gas-phase reaction MoH2Cp2 + SiH3OH → MoH(OSiH3)Cp2 + H2, second reactant: a molecular model of a lone silanol, in its smallest model; surface modeled: silica; transition-state theory with Eckart tunneling on PW6B95-D3(BJ)//ωB97X-D3(BJ) (remark: not checked against measurements); log10(k∞/cm³ molecule⁻¹ s⁻¹) at 100 °C: -38.2; log10(k∞/cm³ molecule⁻¹ s⁻¹) at 200 °C: -33.1; log10(k∞/cm³ molecule⁻¹ s⁻¹) at 300 °C: -29.8; log10(k∞/cm³ molecule⁻¹ s⁻¹) at 400 °C: -27.4
Cu on N's site in free-standing monolayer h-BN; r2SCAN+rVV10 (remark: a lower bound, as the guest's own compounds aren't counted; not checked against measurements); formation energy of the neutral defect, B-rich, relative to face-centred cubic Cu: 6.42 eV; formation energy of the neutral defect, N-rich, relative to face-centred cubic Cu: 9.11 eV
clean GaN(101̄0) slab, etch step *GaCl + Cl2(g) → *GaCl-Cl + Cl (on 1 N) (Cl2 splitting its Cl-Cl bond; once the site has reacted with 1 Cl2), cell area 0.99 nm²; rev-vdW-DF2//r2SCAN+rVV10 (remark: not checked against measurements; other bonds change too; the product is barely a minimum; the product isn't quite the equation's); energy change from the separated reactants to the product: -2.17 eV
gaseous RuF(CO), name: carbonylfluororuthenium; PBE0-D3(BJ)//ωB97X-D3(BJ) (remark: not checked against measurements); vertical electron affinity: 2.01 eV; EA_adiab: 2.23 eV; first VDE of the corresponding monoanion: 2.46 eV
pristine TiN (100) facet, surface Ti atom (bonded to 5 N, and to C of the adsorbate; 0.1 Å below the adsorbate-free surface's top heavy atom) beside intact adsorbed GaEt3, adsorption density 0.86 nm⁻²; r2SCAN on r2SCAN+rVV10 geometries; atoms-in-molecules (AIM) charge on Ti in the ground state: 1.81 e; atoms-in-molecules (AIM) charge on Ti with the core vacancy present and its charge counted: 1.44 e
amorphous mixed oxide of indium, gallium and zinc in the atomic proportions 1:3:2, Zn atom (bonded to 4 O; 3.76 Å from the defect) at interstitial H (charge +1; as a hydroxyl; nearest metals Ga at 2.5 Å, In at 2.6 Å, Zn at 2.7 Å, Ga at 2.9 Å and Ga at 3.3 Å); LAK on r2SCAN geometries (remark: such values missed their lab check; a learned potential made the glass; the sign means little, as η is near 1); nuclear quadrupole coupling constant C_Q of ⁶⁷Zn: 11.4 MHz
amorphous Si3N4 with 4.3 NH2 and 4.3 NH per nm², etch step (*N)3Si(NH2) + HF(g) + HF(g) → (*N)2SiF(NH2) + *NH + HF(g) (HF breaking the Si-N back bond, with a second HF as the proton's relay), initial Si site coordination: 4 N at 1.73/1.73/1.79/1.79 Å, A_cell = 1.16 nm²; RPBE//r2SCAN+rVV10 (remark: r2SCAN+rVV10 missed its lab check on barriers; a higher saddle may lie on the way; its edge-sharing tetrahedra may be unusually reactive; one patch of a glass that a learned potential made; one site of one small amorphous model; the saddle may be that of another motion; the surface is metastable, as it has a lower form); energy barrier from the adsorbed state: 0.72 eV; relative energy of the transition state, with the separated reactants as zero: -0.39 eV; reverse barrier from the adsorbed products: 1.55 eV; overall barrier including desorption (largest rise from any state to a later one): 0.93 eV
Al(C₂H₅)₂(acac) adsorbed on Al/Ni-terminated NiAl(110), acac: acetylacetonate; detailed balance with unit sticking on r2SCAN+rVV10//rev-vdW-DF2 (remark: the same calculation in rev-vdW-DF2 missed its lab check on binding energies); log10 of the rate constant for desorption in s⁻¹ at 200 °C: 6.8; log10 of the rate constant for desorption in s⁻¹ at 300 °C: 9.2; log10 of the rate constant for desorption in s⁻¹ at 400 °C: 10.9
clean amorphous InGaZnO₄ surface, surface O atom (bonded to 2 Ga, and to Si of the adsorbate; 0.4 Å below the adsorbate-free surface's top heavy atom) beside reacted SiMe3Cl (split into C3H9Si (on O) and Cl (on Zn)), adsorption density 0.86 nm⁻²; PBEsol ΔSCF on r2SCAN+rVV10 geometries (remark: its lab check passed, but had no case like this; one small patch, and a learned potential made the glass; other products may be lower); EB(O 1s) (adsorbate-free surface E_vac = 0, calibrated to one experimental line): 537.96 eV; O 1s relative binding energy (substrate line set to zero): 1.88 eV
rutile TiO₂, P42/mnm phase, (001) film epitaxially constrained to the IrO₂ lattice, ideal rutile frame with a ≤ b; DFT (PBEsol) (remark: not checked against measurements); unit-cell dimension a: 4.472 Å; length of lattice vector b: 4.472 Å; c-axis length: 2.995 Å; formula-unit volume: 29.95 Å³
an isolated pair of neutral H and Ru atoms, lowest electronic state found; scalar-relativistic r2SCAN; ΔE from the lowest to the next-lowest electronic configuration found at R = 0.05 Å: 0.20 eV; ΔE from the lowest to the next-lowest electronic configuration found at R = 0.07 Å: 0.17 eV; ΔE from the lowest to the next-lowest electronic configuration found at R = 0.1 Å: 0.13 eV; ΔE from the lowest to the next-lowest electronic configuration found at R = 0.125 Å: 0.05 eV; ΔE from the lowest to the next-lowest electronic configuration found at R = 0.15 Å: 0.10 eV; ΔE from the lowest to the next-lowest electronic configuration found at R = 0.2 Å: 0.07 eV
clean Si(001)-2x1, reaction SiH4(g) → SiH3* + H* (dissociative adsorption) at neighbouring atoms of two dimers in one row (bare Ge and bare Ge), surface supercell of 2.36 nm²; RPBE//r2SCAN+rVV10 (remark: not checked against measurements); ΔE_ads before reaction (negative if bound): 0.19 eV
polar orthorhombic ZrO₂ (space group Pca2₁), single-domain (101) epitaxial film at -3% in-plane biaxial strain, 1 ∥ long axis, 3 ∥ polarization defined relative to the fluorite phase; DFT (PBEsol) (remark: not checked against measurements); elastic stiffness C11: 418 GPa; elastic stiffness C22: 351 GPa; elastic stiffness C33: 359 GPa; elastic stiffness C23: 128 GPa; elastic stiffness C13: 135 GPa; elastic stiffness C12: 189 GPa
tetragonal GeSi₃ (space group P4̄m2, tetragonal), Br atom occupying a Ge lattice site, ordered phase of the alloy; DFT (r2SCAN) (remark: may be far off, from a poor partition); QTAIM charge of the Br atom with the defect in the +1 charge state: -0.51 e; QTAIM charge of the Br atom with the defect in the 0 charge state: -0.53 e
gaseous Ir(cod)Cp, cod: 1,5-cyclooctadiene; PBE0-D3(BJ); minimum centre–ligand Ir–C bond length: 2.092 Å; maximum iridium-carbon bond distance, central atom to ligand: 2.266 Å; intrinsic atomic orbital charge of the central Ir atom: 0.82 e; atoms-in-molecules (AIM) charge of the central Ir: 0.56 e
gas-phase reaction Ge(NMe2)3(OiPr) → Ge(NMe2)2(OiPr) + NMe2; a collision-limit estimate on PBE0-D3(BJ) (remark: not checked against measurements); log₁₀ of the upper-bound high-pressure-limit rate coefficient in s⁻¹ at 200 °C: -11.4; log₁₀ of the upper-bound high-pressure-limit rate coefficient in s⁻¹ at 300 °C: -5.8; log₁₀ of the upper-bound high-pressure-limit rate coefficient in s⁻¹ at 400 °C: -1.9
gas-phase reaction FeCpH(CO)2 → FeH(CO)2 + Cp; a collision-limit estimate on CCSD(T)//PBE0-D3(BJ) (remark: not checked against measurements; a ground state's spin is unsure; a large T1 diagnostic); log₁₀ of the upper-bound high-pressure-limit rate coefficient in s⁻¹ at 200 °C: -31.2; log₁₀ of the upper-bound high-pressure-limit rate coefficient in s⁻¹ at 300 °C: -21.7; log₁₀ of the upper-bound high-pressure-limit rate coefficient in s⁻¹ at 400 °C: -15.1
slab model of the tetragonal Hf₀.₅Zr₀.₅O₂ (101) surface (P42/nmc, free-standing, 5 cation layers), indexed with a = 3.6 Å, b = 3.6 Å, c = 5.2 Å, alternating Hf/Zr layers, coverage of 4 H₂O per 45 Å² surface cell on each side; one-shot HSE06 on r2SCAN+rVV10 orbitals and geometries (remark: not checked against measurements; it may have no barrier to the lower form; sensitive to the arrangement of H; only metastable; the k-mesh can miss a band edge); ionisation energy on the higher-vacuum-level side: 6.59 eV; lower of the two faces' vacuum levels minus the valence band edge energy: 6.56 eV; EA (higher-vacuum-level surface): 1.01 eV; electron affinity (E_vac − EC), lower-E_vac surface: 0.98 eV; calculated bandgap (counting any surface states): 5.58 eV
single H atom inserted into amorphous W₂N, in equilibrium with ideal H₂(g), most favorable site 50% filled, mean across cells; DFT (r2SCAN) (remark: not checked against measurements; the glass itself settled at a site, which makes this unsure; a learned potential made the glass); log10 gas pressure (bar, 25 °C): -1.6; log10 gas pressure (bar, 100 °C): 0.1; log10 gas pressure (bar, 400 °C): 3.2
methylated a-SiO₂ (SiOCH model, 2.8 Si-CH₃/nm², 1.4 OH/nm²) after the reaction O-H* + MoOF₄ → O-MoOF₃* + HF, reaction MoOF3* + H2 → MoHF3(OH)*, supercell area of 1.45 nm²; rev-vdW-DF2//r2SCAN+rVV10 (remark: not checked against measurements; one patch of a glass that a learned potential made; the adsorbed and transition states count from slightly different forms of the surface; the reference surface relaxed to a lower form; the slab may have a lower form); reaction barrier from the adsorbed state: 2.15 eV
tetragonal ZrO₂:Si (P42/nmc, Si at 6.25% of cations), -2% biaxial strain relative to the polar phase's (111) plane, lowest-energy orientation for this phase, one Zr₃₀Si₂O₆₄ SQS cell; r2SCAN+rVV10 (remark: this method missed its lab check; functionals disagree widely); mean static relative permittivity at constant strain: 75.9; static ε^S33 in the film frame, fourfold axis at ~55° to the film normal: 112.3; minimum principal value of the static relative permittivity tensor at fixed strain: 19.5; second-largest principal static permittivity at constant strain: 37.3; largest principal static relative permittivity ε^S: 170.9
ligand detachment step on Al₃Ti(110) with Al termination (Ti(CH₃C(CH₂)CH₃)F₃* → TiF₃* + CH₃C(CH₂)CH₃*); optB88-vdW//rev-vdW-DF2 (remark: the same calculation in rev-vdW-DF2 missed its lab check; no saddle was found on the path); barrier along the proposed path, relative to the adsorbed reactant: 0.63 eV
rutile-structured TiO₂ with 2 gallium substituted for titanium and 1 missing oxygen atom per 8 formula units, (101) film commensurately strained to a SnO₂ substrate, minimum-energy configuration among those examined, P1, ideal rutile crystal axes, single domain, 0 K, all strains held constant; DFT (PBEsol) (remark: the same calculation in r2SCAN+rVV10 missed its lab check; for one orientation of the dopants; the cell is polar, so this may be a frozen ferroelectric's response; undoped rutile TiO2 comes out much too soft); Tr(ε_static)/3: 59.6; zero-frequency dielectric constant for E ⊥ film plane: 54.0; static dielectric constant along a: 57.4; static relative permittivity along the b axis: 55.6; static dielectric constant along c: 66.0
rhombohedral aluminum oxide (space group R3̄c, rhombohedral), corundum structure, (011̄2)[011̄1̄] shear, all other stress components relaxed; DFT (PBEsol) (remark: not checked against measurements); engineering shear strain at peak shear stress: 25.8 %
Al(CH₃)₂F* → Al(CH₃)F* + CH₃* on Al/Ir-terminated IrAl(110); rev-vdW-DF2; aluminum-carbon distance in the activated complex (bond being broken): 3.60 Å; imaginary frequency of the transition state (magnitude, rigid slab): 140 cm-1; q_ads(TS), net Bader charge: 0.10 e; ZPE correction to the forward barrier: -0.08 eV
hydrogenated amorphous silicon carbonitride (a-SiCN:H, 21 at.% H, Si₄₆N₃₂C₂₆H₂₈ cell), one H2O molecule, one amorphous cell, at its Si9C4N5 ring bottleneck, nearest atom 1.68 Å from the center in the gas-free matrix, minimum penetrant–matrix distance H–N 1.52 Å; transition-state theory on r2SCAN+rVV10 (remark: not checked against measurements; the glass is a bond-switching model; for the intact gas, which may also react with the glass; uncertain by an order of magnitude or more; a real film may be far more permeable); log10 of that cell's dilute-gas permeability in mol/(m s Pa) at 200 °C: -22.9; log10 of that cell's dilute-gas permeability in mol/(m s Pa) at 400 °C: -20.7
aqueous cleavage of the Si-O bond of Si(OH)3-OB(OH)3⁻ (a cluster model of borosilicate glass) by F⁻, extra explicit waters: 3, etchant: 1 M, mechanism: associative; ωB97M-V/SMD//B3LYP-D4 (remark: this method missed its lab check; continuum solvation is poor at so high a charge); electronic complexation energy (reactant complex minus separated reactants): -66.1 kJ/mol; Eel(TS1, Si-F formation) − Eel(separated reactants): -30.3 kJ/mol; electronic energy of formation of the first intermediate (adduct) from the isolated reactants: -35.4 kJ/mol; electronic energy of TS2 (H transfer) relative to the separated reactants: -7.5 kJ/mol; electronic energy ΔE of intermediate 2 (adduct) referenced to the free reactants: -7.9 kJ/mol; relative electronic energy of TS3 (Si-O scission, separated reactants set to zero): -4.8 kJ/mol
oxidation of the Si–H bond in Si(OH)₃-H by H₂O₂ in aqueous solution, multistep oxidation in 1 M etchant with 3 extra explicit solvent waters; DLPNO-CCSD(T)/CBS//B3LYP-D4 plus ωB97M-V/SMD solvation (remark: this method missed its lab check; the change with temperature is unreliable); log10 of the reaction rate per bond in 1/s from the Eyring equation at 80 °C with 1 M etchant: -7.5
alpha-germanium telluride (space group R3m, rhombohedral), Pd atom occupying a Ge lattice site; r2SCAN+rVV10 (remark: the spin is unsure; a lower state may be missing); number of unpaired electrons per defect of charge -2: 0.0
the transition state of the gas-phase reaction CoCp(CO)2 + Si(OH)4 → Co(OSi(OH)3)(CO)2 + CpH, singlet path; second reactant: a molecular model of a silanol, in a model with no Si-H; surface modeled: silica; ωB97X-D3(BJ); absolute frequency of the imaginary mode: 1143 cm-1; sum of Hirshfeld charges on the atoms of the first reactant: 0.13 e
diamond cubic Si (space group Fd-3m), vanadium (V, which isn't a vacancy) on Si's site, charge -1, spin 1, about Td symmetry, nucleus: Si with 4 Si at 2.35 to 2.36 Å, 5.95 Å from the atom with the most spin, mean of 12 alike; r2SCAN on HSE06 geometries (remark: the isotropic part lacks core polarization); ²⁹Si Fermi contact term: 2.11 MHz; anisotropic part b of the silicon-29 hyperfine interaction (where A∥ = a + 2b): 0.12 MHz
NH3 adsorbed on Si/Ti-terminated Ti5Si3(0001); RPBE//rev-vdW-DF2 (remark: the same calculation in rev-vdW-DF2 missed its lab check on binding energies; the program warned about an electronic state); harmonic ΔG_ads at 200 °C, 10 Pa: 0.33 eV; harmonic ΔG_ads at 300 °C, 10 Pa: 0.55 eV; harmonic ΔG_ads at 400 °C, 10 Pa: 0.77 eV